Calculated properties

Formula & Space group & System & Method & Result \\
\hline
Sc3CoRh2Pt6 & C2/m & -1.2% biaxial strain in the (001) plane & HSE & D(E) averaged from about 0.4 eV below to about 0.4 eV above EF 0.411 states/eV per atom; spin polarisation near the Fermi level 4.07 %; maximum atom-resolved spin moment 2.483 Bohr magnetons; E(ε) − E(0) 5.925 meV/atom; half-trace of the in-plane stress tensor (compression negative) -5.379 GPa \\
Ta8Co3NiAl12 & R-3m & at 10 GPa & TASK & D(E) averaged from about 0.4 eV below to about 0.4 eV above EF 0.636 states/eV per atom \\